Crystal, Space group, System, Theory, Result
MgHfRhIr, F-43m, 193Ir Mössbauer spectrum, r2SCAN meta-GGA, Ir IS vs. Ir metal 0.72 mm/s; Ir Mössbauer ΔEQ 0.00 mm/s
SrSnP, P4/nmm, -, r2SCAN+rVV10, absorptive part ε2 of the interband dielectric function averaged from 800 to 2500 nm 4.6